- CoSb2-type IrN2, ε_[010] = +1%, uniaxial: DFT-HSE06 largest Ir–ligand distance in the first coordination shell 2.130 Å, avg. transverse strain ε_T -0.115 %